Computed values

* KNiFe2Br8 [P1]: r2SCAN+U+rVV10 theoretical direct band gap 0.91 eV